Calculated properties

* first activated complex formed as H3PO4 splits the silicon–oxygen bond of Si(OH)3-OSi(OH)3 (a cluster mimicking SiO2) in aqueous solution, 2 further explicit waters, etchant at 1 mol/L, associative path; at this point: Si-O forms: ωB97M-V/SMD//B3LYP-D4 Si-O Wiberg bond order (bond to the leaving group) 0.69, intrinsic atomic orbital partial charge on the central silicon atom 1.92 e, leaving O atom charge (IAO) -1.02 e, Wiberg bond index (WBI) for the incipient Si–O bond 0.22
* second activated complex formed as H3PO4 splits the silicon–oxygen bond of Si(OH)2F-OSi(OH)3 (a cluster mimicking SiO2) in aqueous solution, 2 further explicit waters, etchant at 1 mol/L, associative path; at this point: Si-O breaks and H transfer: ωB97M-V/SMD//B3LYP-D4 Si-O Wiberg bond order (bond to the leaving group) 0.40, intrinsic atomic orbital partial charge on the central silicon atom 1.93 e, leaving O atom charge (IAO) -0.92 e
* the first intermediate in the aqueous cleavage of the Si-O bond of SiF3-OHf(OH)3 (a cluster model of a silicate of Hf) by water (helped by H3PO4), 3 further explicit waters, etchant at 1 mol/L, associative path; at this point: adduct: ωB97M-V/SMD//B3LYP-D4 Si-O Wiberg bond order (bond to the leaving group) 0.73, intrinsic atomic orbital partial charge on the central silicon atom 1.98 e, leaving O atom charge (IAO) -0.92 e
* first intermediate of Si-O bond rupture by H2O in Si(OSiH3)(OH)2-OSiH3 (cluster representation of SiO2) in aqueous solution, 4 further explicit waters, in pure water, associative path; at this point: adduct: ωB97M-V/SMD//B3LYP-D4 Si-O Wiberg bond order (bond to the leaving group) 0.59, intrinsic atomic orbital partial charge on the central silicon atom 1.88 e, leaving O atom charge (IAO) -1.04 e